amorphous In-Ga oxide (In:Ga = 1:2), O atom (bonded to 2 In and 1 Ga; 2.79 Å from the defect) at an O vacancy holding two H (charge 0; as two H on metals; the missing O was bonded to 1 In and 2 Ga; nearest metals Ga at 2.0 Å, Ga at 2.2 Å, In at 2.3 Å, Ga at 2.8 Å and Ga at 3.5 Å) | DFT-r2SCAN (remark: not checked against measurements; a learned potential made the glass; with the core hole its sign may differ) | ΔEB(O 1s, initial state) with respect to the pristine-film O average: -0.47 eV | initial-state O 1s core-level shift (CLS) from the same atom's binding energy in the pristine structure: 0.21 eV
In-Ga-Zn oxide (amorphous, 2:3:1 metal atomic ratio), O atom (bonded to 1 In and 2 Ga; 3.03 Å from the defect) at interstitial H (charge -1; as H on metal; nearest metals Zn at 1.6 Å, Zn at 1.8 Å, In at 2.6 Å, Ga at 3.1 Å and Ga at 3.4 Å) | DFT-r2SCAN (remark: not checked against measurements; a learned potential made the glass; usually not the lowest form at this charge; includes a lasting rearrangement of the glass; without the cell's charged background, about 0.2 eV higher per unit of positive charge; with the core hole its sign may differ) | ΔEB(O 1s, initial state) with respect to the pristine-film O average: 0.05 eV | initial-state O 1s core-level shift (CLS) from the same atom's binding energy in the pristine structure: -0.01 eV
amorphous Ga-Zn-O with Ga:Zn = 1:2, O atom (bonded to 2 Ga and 1 Zn; 2.42 Å from the defect) at an O vacancy holding two H (charge +2; as one H on metal and a hydroxyl; the missing O was bonded to 1 Ga and 3 Zn; nearest metals Ga at 1.7 Å, Zn at 2.1 Å, Zn at 2.3 Å, Zn at 2.9 Å and Ga at 3.4 Å) | DFT-r2SCAN (remark: not checked against measurements; a learned potential made the glass; without the cell's charged background, about 0.2 eV higher per unit of positive charge; with the core hole its sign may differ) | ΔEB(O 1s, initial state) with respect to the pristine-film O average: 0.41 eV | initial-state O 1s core-level shift (CLS) from the same atom's binding energy in the pristine structure: 0.43 eV
amorphous In-Zn-O with In:Zn = 5:1, O atom (bonded to 3 In and 1 Zn; 2.30 Å from the defect) at an O vacancy (charge +2; the missing O was bonded to 3 In and 1 Zn; nearest metals Zn at 2.1 Å, In at 2.4 Å, In at 2.5 Å, In at 2.6 Å and In at 3.1 Å) | DFT-r2SCAN (remark: not checked against measurements; a learned potential made the glass; without the cell's charged background, about 0.2 eV higher per unit of positive charge; with the core hole its sign may differ) | ΔEB(O 1s, initial state) with respect to the pristine-film O average: 0.31 eV | initial-state O 1s core-level shift (CLS) from the same atom's binding energy in the pristine structure: 0.55 eV